compound  system  method  remark  C_Q (e²qQ/h) of ¹¹⁵In [MHz]
low-density amorphous InGaZnO4 (4.75 g/cm³)  In atom (bonded to 4 O and 1 H; to 5 O without the defect; 1.93 Å from the defect) at an O vacancy holding one H (charge -1; as H on metal; the missing O was bonded to 3 In; nearest metals In at 1.7 Å, In at 1.7 Å, In at 2.2 Å, Zn at 3.1 Å and Zn at 3.3 Å)  HSE06 on r2SCAN geometries  such values missed their lab check, which had only other elements; a learned potential made the glass; it may ionize in a larger cell; metals trap two of the electrons, and in HSE06 such forms are almost never as stable as charge +1  223
a-InGaO (In:Ga = 3:1)  In atom (bonded to 5 O; to 6 O without the defect; 2.49 Å from the defect) at an O vacancy (charge +2; the missing O was bonded to 2 In and 1 Ga; nearest metals Ga at 2.1 Å, In at 2.5 Å, In at 2.7 Å, In at 3.1 Å and In at 3.2 Å)  HSE06 on r2SCAN geometries  such values missed their lab check, which had only other elements; a learned potential made the glass  -293
amorphous In-Zn oxide (In:Zn = 5:1)  In atom (bonded to 6 O; to 7 O without the defect; 3.68 Å from the defect) at an O vacancy (charge +2; the missing O was bonded to 1 In and 2 Zn; nearest metals In at 2.2 Å, Zn at 2.3 Å, Zn at 2.5 Å, In at 3.2 Å and In at 3.7 Å)  HSE06 on r2SCAN geometries  such values missed their lab check, which had only other elements; a learned potential made the glass; the sign means little, as η is near 1  -279
a-InGaO (In:Ga = 1:5)  In atom (bonded to 5 O; 3.12 Å from the defect) at interstitial H (charge -1; as a hydroxyl; nearest metals Ga at 2.6 Å, Ga at 2.7 Å, Ga at 2.8 Å, Ga at 2.9 Å and Ga at 3.0 Å)  HSE06 on r2SCAN geometries  such values missed their lab check, which had only other elements; a learned potential made the glass; metals trap two of the electrons, and in HSE06 such forms are almost never as stable as charge +1; includes a lasting rearrangement of the glass  -160